{"compound": "reaction W(Cp)* → W(cyclo[CCHCHCHCH])* + H* on W(110)", "method": "rev-vdW-DF2", "remark": "this method missed its lab check", "activation energy from the adsorbed reactant [eV]": 0.62}